Computed values

Within HISS, a Ru substitutional on Ge in tetragonal GeO₂ (overall spin moment 2 μB when the defect charge is 0, 1 μB when it is -1) (remark: such barriers missed their lab check, and real ones can be far lower) is found to have a classical activation energy for electron capture at charge 0, from the CC diagram of 0.25 eV, a Marcus barrier for conduction-band electron capture by the 0 charge state of 0.25 eV, a classical hole capture barrier at charge -1 from the configuration coordinate diagram of 1.96 eV and a Marcus barrier height for hole trapping at the defect with charge -1 of 1.92 eV. the reaction HfCp2Cl2(g) + 22/7 SiH2I2(g) → HfSi(s) + 10/7 CpH(g) + SiI4(g) + 10/7 C2H4(g) + 8/7 SiI2(g) + 2 HCl(g) was studied in r²SCAN+rVV10//rev-vdW-DF2 (remark: this method missed its lab check, putting depositions too far uphill), where its electronic reaction energy ΔEr equals 5.51 eV, its Gibbs reaction energy at 200 °C, all gases at 1 bar each equals 3.62 eV, its Gibbs reaction energy at 300 °C, all gases at 1 bar each equals 3.21 eV and its Gibbs reaction energy at 400 °C, all gases at 1 bar each equals 2.80 eV. A surface O atom (bonded to 3 Zn, and to Zn of the adsorbate; level with the adsorbate-free surface's top heavy atom) beside the adsorbed product of the step O-H* + ZnMe2 → O-ZnMe* + CH4 on hydroxyl-covered wurtzite-type ZnO(0001) bearing 5.6 bridge-bonded OH groups per square nanometer (adsorbed at a surface density of 0.92 × 10¹⁴ per cm²) was studied in HSE06 ΔSCF on r²SCAN+rVV10 geometries (remark: its lab check passed, but had no case like this; the slab has an unscreened polarization field; the slab's own field lowers the top's lines by roughly 0.2 eV against the substrate's; the product may have lower forms), where its O 1s binding energy (referenced to the vacuum level of the adsorbate-free surface, calibrated to one measured line) equals 532.59 eV and its O 1s BE shift from the substrate signal equals -0.52 eV. W on Ga's site with added H near the interface of amorphous SiO2 on β-Ga2O3(-201) (2.6 Å inside β-phase Ga₂O₃ from interface #1) was studied in HISS (remark: one site in one model; includes a wider rearrangement of the stack; not checked against measurements), where its binding energy Eb referenced to an isolated H atom, positive for a bound state, with the defect charge unchanged at 0 equals 1.65 eV and its binding energy (positive if bound) relative to a free H atom (Fermi level at the CBM of β-Ga2O3) equals 1.65 eV. the reaction Ru(cymene)(tmm)* → Ru(CH2C(CH)CH2)(cymene)* + H* on Ru(0001) precovered with 7.5 O per nm² (1.59 nm² cell, cymene: p-cymene, tmm: trimethylenemethane) was studied in optB88-vdW//rev-vdW-DF2 (remark: the same calculation in rev-vdW-DF2 missed its lab check on clean surfaces' barriers), where its intrinsic activation energy of the surface step, from the adsorbed reactant equals 0.59 eV. Within DD-RSH-CAM, an Ir substitutional on Ce in fluorite CeO₂ (remark: this charge state isn't settled) is found to have a nearest-neighbour Ir–O distance, charge state +2 of 1.81 Å, an off-center distance of the Ir dopant, charge state +2 of 0.29 Å, a nearest-neighbour Ir–O distance, charge state 0 of 2.08 Å, an off-center distance of the Ir dopant, charge state 0 of 0.00 Å, a nearest-neighbour Ir–O distance, charge state -1 of 1.88 Å and an off-center distance of the Ir dopant, charge state -1 of 1.18 Å. Re_3 on β-Mo₂N-structured tetragonal W₂N(001), bare surface (most stable isomer identified, with any surface reaction) was studied in DFT-PBEsol (remark: it reacts with the surface, and a lower structure may well be missing; the surface is metastable, as it has a lower form), where its smallest Re-Re separation within the cluster equals 2.94 Å, its distance to the nearest surface N atom equals 1.91 Å, its net Bader charge of the cluster equals 0.01 e, its total Hirshfeld spin moment of the cluster equals 0.0 μB and its cluster/support interaction energy with the isolated cluster kept at its adsorbed geometry (positive for attraction) equals 21.32 eV. Within DFT-r2SCAN, Sn in an interstitial position in TiSi₂ (space group Cmcm, #63) (remark: not checked against measurements; it pushes an atom of Si off its site) is found to have a dissolution energy of Sn, referenced to bulk Sn of 5.93 eV. A Zn atom (neighbours O at 1.92, 1.95 and 2.03 Å; H at 1.75 Å; nearest metal Zn at 2.96 Å; 1.75 Å from the defect) at an O vacancy holding one H (charge +1; as H on metal; the missing O was bonded to 4 Zn; nearest metals Zn at 1.9 Å, Zn at 2.0 Å, Zn at 2.1 Å, Zn at 2.7 Å and Zn at 3.4 Å) in amorphous indium zinc oxide with an atomic In:Zn ratio of 1:3 was studied in HSE06 on r²SCAN geometries (remark: such values missed their lab check; a learned potential made the glass), where its zinc-67 quadrupolar coupling C_Q equals -20.7 MHz and its η (EFG) equals 0.23. a shorted FeCAP made of (001)-oriented Pca21 Hf₀.₅Zr₀.₅O₂ and (100)-oriented, oxygen-terminated IrO₂ electrodes (8 cation planes thick, ordered alloy, rutile IrO2 strained to fit the film, abrupt single-domain model, polarization counted from cubic fluorite, with 1/2 O removed for each outermost cation at its top interface, polarized toward the top interface, planes counted from the interface that the polarization points away from) was studied in r²SCAN+rVV10 (remark: not checked against measurements; an electrode reconstructed; the film became distorted at an interface), where its Fermi-level density of states of cation layer 7 equals 0.0025 per eV per cation and its Fermi-level density of states of cation layer 8 equals 0.048 per eV per cation. The reaction Ta-O + H2S → Ta-SH + H-O of one molecule with one Ta-O bond in non-crystalline Ta₂O₅ (attack at the Ta of one TaO6 unit, 1.9 Å bond taken as typical, leaving O shared by 2 Ta with a bridging angle of 141°) was studied in r²SCAN on r²SCAN+rVV10 geometries (remark: the same calculation in r2SCAN+rVV10 missed its lab check on reaction energies; a learned potential made the glass; other bonds change too; the search is unsure in glasses with a metal; the attacked bond doesn't fully break), where its reaction energy ΔE referenced to the isolated molecule and the bare glass, negative if favorable equals 2.05 eV. Within rev-vdW-DF2, CCHCHCC on Ir(100) (remark: this method missed its lab check) is found to have an E_form using CH₄ gas and H₂ gas as references of 4.91 eV. Si₂H₆(ads) → SiH₃SiH₂(ads) + H(ads) on TaSi₂(10-12) (Si termination, F precoverage 15.7 nm⁻²) (A = 1.53 nm²) was studied in RPBE//rev-vdW-DF2 (remark: the surface itself rearranges; the layer rearranges into a lower form than its reference; it may split as it lands; the layer has a lower arrangement that the search missed; counts from the reactant's rearranged layer; the search may have missed a lower arrangement of the layer; may include a further rebuilding of the surface; the reactant is unbound in this method, so this means little), where its intrinsic activation energy of the surface step, from the adsorbed reactant equals 0.95 eV. chlorine replacing aluminum at a Σ5 (210)[001] symmetrical tilt boundary in CsCl-structured RuAl (GB solute coverage = 2.51 atoms nm⁻²) was studied in r²SCAN + Landauer transport (remark: this method missed its lab check on pure metals' clean boundaries; may not be converged), where its added area-specific resistance vs. the undoped boundary equals 0.070 fΩ m², its RA equals 1.88 fΩ m², its mean electron reflection probability equals 71.5 % and its Landauer conductance per unit area equals 0.3806 ×10¹⁵ S/m². An O atom (bonded to 4 In; 2.89 Å from the defect) at an O vacancy holding two H (charge +2; as one H on metal and a hydroxyl; the missing O was bonded to 3 In and 1 Zn; nearest metals In at 2.1 Å, In at 2.3 Å, Zn at 2.3 Å, In at 2.6 Å and Ga at 3.3 Å) in amorphous indium gallium zinc oxide with an atomic ratio of In:Ga:Zn = 4:1:1 was studied in DFT-r2SCAN (remark: not checked against measurements; a learned potential made the glass; without the cell's charged background, about 0.2 eV higher per unit of positive charge; with the core hole its sign may differ), where its initial-state O 1s core-level binding energy shift relative to the O average in the defect-free film equals 0.13 eV and its O 1s BE shift (initial state only, same atom, defective minus pristine) equals 0.14 eV. the gas-phase protolysis Ti(N(CH3)2)3Cp + HI → Ti(N(CH3)2)3I + CpH was studied in ωB97X-D3(BJ), where its activation entropy at 298 K and 1 bar relative to the separated reactants on the singlet surface equals -152.5 J/(mol K) and its zero-point energy correction to the activation enthalpy from separated reactants (singlet pathway) equals 12.7 kJ/mol. An ordered monolayer of the alcohol C12H26O (R-OH → RO* + H*, R = dodecyl, H* on a surface anion) on bare β-Ga₂O₃(010) (molecular coverage 1.46 nm⁻², 1 per periodic cell) was studied in optB88-vdW on rev-vdW-DF2 geometries (remark: not checked against measurements; the uncoated surface has a lower, rebuilt form; includes a rearrangement of the surface), where its SAM formation energy per molecule vs the unfunctionalized surface and gas-phase precursor (negative if exothermic) equals -3.82 eV. Diffusion of interstitial Ta in monoclinic ZrO₂ (path: the lowest for long-range travel along one line, charge +2) was studied in DFT-r2SCAN (remark: a rival form or path lies close; the supercell may bias an open shell's anisotropy; not checked against measurements), where its dE_m/dε for in-plane biaxial strain, (001) plane (ε > 0 in tension) equals -104 meV/% and its dE_m/dε (uniaxial stress ∥ [100], tensile ε > 0) equals 24 meV/%. A surface Ta atom (bonded to H and 10 Ta; level with the adsorbate-free surface's top heavy atom; one of 4 alike) beside reacted PH3 (split into P (on Ta) and 3 × H (on Ta)) on bare Ta(110) (coverage 0.81 per nm²) was studied in r²SCAN+rVV10 (remark: other products may be lower), where its internuclear distance of the tantalum-hydrogen bond equals 1.95 Å, its shortest Ta–Ta bond length equals 2.77 Å and its max. Ta-Ta bond distance equals 3.30 Å. Within HSE06 ΔSCF on r²SCAN+rVV10 geometries, a surface O atom (bonded to H and Al, and to Ta of the adsorbate; donating an H bond to O; 0.6 Å below the adsorbate-free surface's top heavy atom) beside intact adsorbed Ta(NMe2)5 on amorphous Al₂O₃ with 7.2 OH groups/nm² (adsorbed at a surface density of 0.45 × 10¹⁴ per cm²) (remark: its lab check passed, but had no case like this; one small patch, and a learned potential made the glass; the surface is metastable, as it has a lower form; partly dissociated, with a bond stretched by over 18%; at best metastable, as a reacted form is lower; a bond of the surface opens) is found to have an O 1s binding energy (referenced to the vacuum level of the adsorbate-free surface, calibrated to one measured line) of 536.52 eV and an O 1s BE shift from the substrate signal of 0.53 eV. A Co substitutional on Si in zinc-blende Si₀.₅Ge₀.₅ (an ordered alloy, charge 0, spin 1/2, about C3v symmetry, nucleus: Ge with 4 Si at 2.39 to 2.40 Å, 6.05 Å from the atom with the most spin, mean of 3 alike) was studied in PBEsol on HSE06 geometries (remark: another electronic state than HSE06's; may be spin-contaminated; the isotropic part lacks core polarization), where its isotropic component of the germanium-73 hyperfine tensor equals -7.10 MHz and its b(⁷³Ge) (hyperfine tensor with A∥ = a + 2b) equals -1.10 MHz. Within RPBE + harmonic transition-state theory on rescaled r²SCAN geometries and vibrations, one additional O atom incorporated in an amorphous W₄N matrix (average over structural realizations, tunnelling omitted) (remark: not checked against measurements; a site's energy may be too low, if the glass itself settled; a most stable site has a host atom moved to another place, and a lower one may have been missed; the glass itself settled at a site, which makes this unsure; a cell of the glass isn't fully settled; the settled glass's own saddles weren't calculated, which makes the barrier unsure; the search's rougher settings may have chosen the wrong site or path; for H in metallic glasses such barriers are mostly above the measured ones; a learned potential made the glass; may be off by several orders of magnitude) is found to have a log₁₀ D (D in m²/s) at 25 °C of -42.5, a log₁₀ D (D in m²/s) at 100 °C of -35.3 and a log₁₀ D (D in m²/s) at 400 °C of -22.5. An O atom (bonded to 4 Zn; 2.97 Å from the defect) at an O vacancy (charge 0; the missing O was bonded to 1 Ga and 2 Zn; nearest metals Zn at 1.6 Å, Zn at 1.6 Å, Ga at 1.6 Å, Zn at 3.3 Å and Zn at 3.4 Å) in amorphous gallium zinc oxide with an atomic Ga:Zn ratio of 1:2 was studied in DFT-r2SCAN (remark: such values missed their lab check; a learned potential made the glass), where its C_Q(¹⁷O) equals -2.26 MHz and its η (EFG) equals 0.85. Within ωB97M-V/SMD//B3LYP-D4, the GeH(SiH₃)(OH)-SiH₃ + H₂SO₅ reaction in water (Ge–Si bond oxidation, cluster model of SiGe) (3 extra explicit H2O, preassociated etchant at 1 mol/L, concerted oxidation) (remark: this method missed its lab check) is found to have a reactant-complex free energy at 25 °C, referenced to the free reactants of 7.4 kJ/mol, a transition-state Gibbs free energy relative to separated reactants, Ge-O and Si-O formation, Ge-Si and O-O cleavage and 3 H transfers at 25 °C of 80.7 kJ/mol and a relative Gibbs energy of the post-reaction complex (25 °C, separated reactants as zero) of -447.5 kJ/mol.